First-principles data

Al1 Ga4 P4 Sb1 [No. 44], (001) in-plane biaxial strain of -1% by DFT (PBEsol) -> energy relative to the unstrained cell 1.712 meV/atom, mean in-plane stress, positive in tension -1.282 GPa
ordered Hg0.4Cd0.6S [No. 160] by GW (G0W0@r²SCAN) -> theoretical smallest direct gap 1.110 eV
Ce1 Rb1 S2 [No. 166] by HSE03 -> magnetic moment 0.25 μB per atom
Ni1 Pt1 Si1 [No. 156], uniaxially strained by +1.2% along [1-100] by HSEsol -> density of states within about 0.2 eV of the Fermi level 0.297 states/eV per atom, energy relative to the unstrained cell 1.094 meV/atom, uniaxial stress, positive in tension 1.745 GPa
Au3 Cr2 Ni1 Pd2 [No. 69] by BEEF-vdW -> density of states within about 0.4 eV of the Fermi level 0.938 states/eV per atom, spin polarisation near the Fermi level 73.66 %, largest spin moment on one atom 3.587 μB, energy of mixing from CrAu2Pd and CrNi2Pd in the P4/mmm structure 46.99 meV/atom
Ti2ZrS4Se2 [P3m1], +0.5% biaxial strain in the (0001) plane by rVV10 -> theoretical band gap 0.00 eV
Ca2 Fe1 H6 [No. 225] by DFT (LDA) -> theoretical smallest direct gap 1.334 eV
Ga1 In2 Te3 [No. 164] by optB86b-vdW -> density of states within about 0.2 eV of the Fermi level 0.399 states/eV per atom
S3 Sc2 [No. 12] by hybrid DFT (HSE06) (remark: without LO-TO splitting) -> highest zone-center phonon 378 cm⁻¹
Cl6 Ir1 Li1 Rb2 [No. 87] by DFT (PBEsol) -> lowest optical phonon at the zone centre (negative if imaginary) 17.85 cm⁻¹, mean electronic relative permittivity 3.541, long-wavelength refractive index (mean over directions) 1.882
O3 W1 [No. 62] by hybrid DFT (HSE06) (remark: doubtful) -> theoretical band gap 1.71 eV; vs experimental value: O3 W1 (γ, monoclinic I): band gap 2.6 eV (298 K)
Co2 Mo1 [No. 227] by hybrid DFT (HSE06) -> formation energy 0.09 eV per atom
BeGeAs2 [I-42d] by hybrid DFT (HSE06) -> theoretical smallest direct gap 1.713 eV
wurtzite-derived Zn3MoN4 by PBEsol+DMFT -> largest lasting moment of a d shell in the paramagnet 0.000 μB, largest instantaneous moment of a d shell 1.651 μB
Pt1 Se1 Sr2 [No. 166], constrained to the Ba2PtSe lattice by HSE12s -> theoretical smallest direct gap 1.832 eV
CdZn3SeTe2S [Pm] by r²SCAN+SOC -> volume 26.2 Å³ per atom